First-principles data

SnFeSr₂O₆ (space group Fm3̄m) was studied in r2SCAN+U, where its plasma frequency equals 2.00 eV, its rms Fermi velocity equals 3.50 ×10⁵ m/s, its resistivity times mean free path equals 48.6 ×10⁻¹⁶ Ω m² and its spin polarisation of current equals 100 %.
Ir₅Ta₄Hf (space group P4/mmm) was studied in r²SCAN, where its plasma frequency equals 6.75 eV, its rms Fermi velocity equals 6.35 ×10⁵ m/s, its resistivity times mean free path equals 7.40 ×10⁻¹⁶ Ω m², its lowest plasma frequency equals 6.29 eV, its highest plasma frequency equals 6.97 eV and its resistivity times mean free path along best axis equals 6.69 ×10⁻¹⁶ Ω m².
Within r²SCAN, Sn₄IrNi₃La₂ (space group P4̄m2) is found to have a plasma frequency of 3.84 eV, a rms Fermi velocity of 4.70 ×10⁵ m/s, a resistivity times mean free path of 16.6 ×10⁻¹⁶ Ω m², a lowest plasma frequency of 3.16 eV, a highest plasma frequency of 4.14 eV and a resistivity times mean free path along best axis of 14.4 ×10⁻¹⁶ Ω m².
FeB4 (space group Immm) was studied in r²SCAN, where its plasma frequency equals 3.40 eV, its rms Fermi velocity equals 4.61 ×10⁵ m/s, its resistivity times mean free path equals 21.9 ×10⁻¹⁶ Ω m², its lowest plasma frequency equals 2.94 eV, its highest plasma frequency equals 3.92 eV and its resistivity times mean free path along best axis equals 18.0 ×10⁻¹⁶ Ω m².
Within r²SCAN, Al₂Ca₃Ge₃ (space group Pnma) is found to have a plasma frequency of 0.64 eV, a rms Fermi velocity of 3.14 ×10⁵ m/s, a resistivity times mean free path of 399 ×10⁻¹⁶ Ω m², a lowest plasma frequency of 0.41 eV, a highest plasma frequency of 0.80 eV and a resistivity times mean free path along best axis of 277 ×10⁻¹⁶ Ω m².
Within r²SCAN, CuZr₂Sb (space group P2₁/m) is found to have a plasma frequency of 3.39 eV, a rms Fermi velocity of 3.54 ×10⁵ m/s, a resistivity times mean free path of 15.8 ×10⁻¹⁶ Ω m², a lowest plasma frequency of 2.39 eV, a highest plasma frequency of 4.49 eV and a resistivity times mean free path along best axis of 8.99 ×10⁻¹⁶ Ω m².
Ag₂Ba₈As (space group Cm) was studied in r²SCAN, where its plasma frequency equals 0.95 eV, its rms Fermi velocity equals 1.59 ×10⁵ m/s, its resistivity times mean free path equals 94.0 ×10⁻¹⁶ Ω m², its lowest plasma frequency equals 0.88 eV, its highest plasma frequency equals 0.99 eV and its resistivity times mean free path along best axis equals 85.0 ×10⁻¹⁶ Ω m².
Ni₅B₂P (space group I4/mcm) was studied in r²SCAN, where its plasma frequency equals 4.10 eV, its rms Fermi velocity equals 3.76 ×10⁵ m/s, its resistivity times mean free path equals 11.5 ×10⁻¹⁶ Ω m², its lowest plasma frequency equals 3.50 eV, its highest plasma frequency equals 4.37 eV and its resistivity times mean free path along best axis equals 10.3 ×10⁻¹⁶ Ω m².